First-principles data

Compound & Case & Functional & Remark & Maximum ΔE$_{B}$(Zn 2p) over 4 Zn-occupied sites, referenced to the mean for Zn in the defect-free film [eV] & Site-to-site variation (1σ) in the Zn 2p core-level shift across the 4 sites where the atom in question is Zn [eV] \\
\hline
amorphous InGaZnO4 of low density (5.53 g/cm³) & nearest metal to an H on metal at an O vacancy holding two H (charge 0) & HSE06 ΔSCF on r2SCAN geometries & not checked against measurements; a learned potential made the glass; some sites include a lasting rearrangement of the glass & 0.46 & 0.24 \\